Simulation summary

## PtV2S6 (space group C2/m, #12), at 3 GPa
HSE06+D3(BJ) results
calculated VBM–CBM gap: 0.00 eV

## Pb4ZnS2Se3 (space group R-3m, #166)
MS-PBEl results
calculated VBM–CBM gap: 0.36 eV

## La3CuTiSe7 (space group P63, #173)
HSE06 results
calculated VBM–CBM gap: 2.31 eV

## HfPd (space group P4/nmm)
v2-sregTM results
calculated VBM–CBM gap: 0.00 eV